Simulation summary

Compound & Space group & Theory & Result \\
\hline
Ag2Sb4Te3 & P-3m1 & r2SCAN meta-GGA & solar absorptance α_s (flat surface) 23 %; −ε_1/ε_2 at 633 nm 0.76; R at 633 nm 70 %; light transmittance τ_v of a layer of thickness 10 nm under daylight illumination 20 %; absolute reflectance anisotropy between polarizations at 633 nm 5 points; mean imaginary relative permittivity ε″ due to interband transitions in the 800–2500 nm range 59.8 \\
RuSc2PdTe2 & P-4m2 & r2SCAN meta-GGA & largest principal effective mass of holes 0.36 m_0; splitting between the top two valence bands at the VBM 0.00 eV; minimum interband spacing to the next-higher band over near-edge electron states 0.21 eV; minimum VB1–VB2 splitting over states near the VBM 0.00 eV; r2SCAN mean effective mass m* of the heavier carrier type 0.61 m_0; electron–hole directional contrast (r2SCAN) 4.9 \\
TlRb3Cl4 & P4/mmm & r2SCAN+rVV10 & V/N 28.8 Å^3/atom \\
rubidium hexafluoroantimonate (RbSbF6) & R-3 & r2SCAN meta-GGA & mass density 4.13 g/cm³; ΔE vs. competing phases -276 meV/atom \\
potassium isocyanate (KOCN) & P-3m1 & r2SCAN meta-GGA & V/N 19.8 Å^3/atom \\
HfPdGe & P-62m & DFT (PBEsol) & room-temperature resistivity 144.2 micro-ohm cm \\
CdTi3B4 & R-3m & r2SCAN meta-GGA & highest Γ-point phonon frequency without LO–TO splitting 903 cm-1; min. optical phonon freq. 77 cm-1; phonon ω_rms 493 cm-1 \\
Rh6MgP4 & P-6m2 & linear response in PBEsol & λ 0.45 \\